LAK on r2SCAN geometries gives an H atom (neighbours Zn at 1.68 Å (which has 3 O), Zn at 1.72 Å (3 O); nearest O at 2.60 and 2.82 Å) at an O vacancy holding one H (charge 0; as H on metal; the missing O was bonded to 1 Ga and 3 Zn; nearest metals Zn at 1.9 Å, Zn at 2.1 Å, Ga at 2.1 Å, Zn at 3.0 Å and Ga at 3.3 Å) in amorphous Ga-Zn oxide (Ga:Zn = 1:1) (remark: a learned potential made the glass; the structure isn't a minimum in HSE06; it may ionize in a larger cell; this form is never the stable one in HSE06) a net s spin on the atom (in its PAW sphere) of 0.003 electrons.